InSb2Se4 [Cm] (R3m configuration) was studied in RPA@r2SCAN (remark: doubtful: it includes the strain energy of another functional's geometry), where its configurational energy relative to the ordered C2/m structure containing 40% unlike pairs equals 14.77 meV/atom.